Computed values

## SiH2(NEt2)2 adsorbed on Si(111), with one Cl on each top Si atom, molecular adsorption, coverage 0.65 nm⁻²
r2SCAN+rVV10 results
remark: the gap nearly closes, so it's sensitive to the cell and method
energy cost of deforming the surface to its adsorbed geometry: 0.00 eV
adsorbate strain energy (distortion/interaction analysis): 0.06 eV
interaction energy of adsorbate and substrate frozen in their adsorbed geometries: -0.61 eV
adsorption energy contribution from nonlocal vdW correlation: -0.45 eV

## (Ca, Ti) co-doped layered hexagonal Al0.67Sc0.33N with 4.17% Ca and 4.17% Ti on the cation sites, layers held flat, fully relaxed, single Al28Sc16Ti2Ca2N48 SQS
r2SCAN+rVV10 results
remark: not checked against measurements
ΔE relative to wurtzite: 54.8 meV per formula unit

## gaseous MoCl3(OEt), name: trichloro(ethoxo)molybdenum
binary-encounter-Bethe (BEB) theory on G0W0 levels//ωB97X-D3(BJ) results
remark: not checked against measurements
electron-impact ionisation rate coefficient for Maxwellian electrons at kT = 2 eV: 5.2e-16 m³/s
electron-impact ionisation rate coefficient for Maxwellian electrons at kT = 3 eV: 4.4e-15 m³/s
electron-impact ionisation rate coefficient for Maxwellian electrons at kT = 5 eV: 3e-14 m³/s
electron-impact ionisation rate coefficient for Maxwellian electrons at kT = 10 eV: 1.6e-13 m³/s

## 4H-SiC, substitutional vanadium impurity at the silicon site complexed with a substitutional scandium impurity at the silicon site, 4H polytype, charge -1, spin 1/2, on the quasi-cubic site of Si and the quasi-cubic site of Si, about C1 symmetry, nucleus: Si with 4 C at 1.83 to 1.91 Å, 3.09 Å from the atom with the most spin
HSE06 results
remark: the isotropic part lacks core polarization
²⁹Si principal hyperfine coupling constant (smallest in magnitude): -30.4 MHz
intermediate-magnitude principal value of the ²⁹Si hyperfine tensor: -30.8 MHz
²⁹Si A-tensor eigenvalue of greatest magnitude: -35.8 MHz

## Si0.5Ge0.5(001)-(2×1) at the Si in-plane lattice parameter (ε = −2.0%), otherwise clean, reaction Al(CH3)2* → AlCH3* + CH3* (decomposition of an adsorbed fragment; the group's CH3 moves to a surface Si atom that is three or more bonds from its site, and its Al atom bonds to a surface Si atom that is two bonds from its site) at the two atoms of one dimer (Si-Al(CH3)2 and Si-CH3), 2.36 nm² surface cell
RPBE//r2SCAN+rVV10 results
remark: not checked against measurements; a state with two lone dangling bonds may have a lower, spin-polarized form; one random arrangement of the alloy; the initial surface has a lower form; the surface rearranged as it relaxed
reaction energy (negative = exothermic): -0.63 eV

## wurtzite GaN (space group P63mc, #186), Mg_Ga–Ca_Ga pair, charge 0, spin 1, about C1 symmetry, nucleus: Ga with 4 N at 1.92 to 1.95 Å, 1.93 Å from the atom with the most spin
HSE06 results
remark: the isotropic part lacks core polarization
A_iso(⁶⁹Ga): -51.2 MHz
anisotropic part (A∥ − a_iso)/2 of the ⁶⁹Ga hyperfine interaction: 0.60 MHz

## ZrHfO4 (space group Pc, #7), Sc_Hf–F_O pair, polar orthorhombic phase, Hf and Zr in alternate (001) planes, charge -1, spin 1/2, on the O site with 2 Hf and 1 Zr at a mean 2.11 Å, about C1 symmetry, nucleus: Zr with 7 O at 2.02 to 2.30 Å, 3.52 Å from the atom with the most spin
DD-PBE0 on HSE06 geometries results
remark: not checked against measurements
e²qQ/h (⁹¹Zr): 23.5 MHz

## interstitial H in amorphous In-W-Zn oxide (In:W:Zn = 3:1:2), charge +1, as a hydroxyl whose O is bonded to In at 2.21 Å, In at 2.25 Å, In at 2.25 Å, with the next O 1.52 Å from H
r2SCAN results
remark: a learned potential made the glass; this method's wavenumbers just missed their lab check
calculated harmonic O-H stretch frequency: 2510 cm⁻¹
O-H bond length: 1.029 angstrom
QB(H): 0.63 e